Compound & Case & Functional & Remark & Initial-state O 1s binding-energy shift (relative to its element's mean in the defect-free film) [eV] & Initial-state O 1s binding-energy shift (relative to the same atom without the defect) [eV] \\
\hline
amorphous InGaZnO4 of low density (5.24 g/cm³) & O atom (bonded to 2 In and 2 Zn; 3.39 Å from the defect) at an O vacancy holding one H (charge -1; as H on metal; the missing O was bonded to 1 In, 2 Ga and 1 Zn; nearest metals Zn at 1.6 Å, In at 2.0 Å, Ga at 2.3 Å, In at 3.2 Å and Ga at 3.4 Å) & r2SCAN & not checked against measurements; a learned potential made the glass; it may ionize in a larger cell; metals trap two of the electrons, and in HSE06 such forms are almost never as stable as charge +1; without the cell's charged background, about 0.2 eV higher per unit of positive charge; with the core hole its sign may differ & -0.39 & -0.09 \\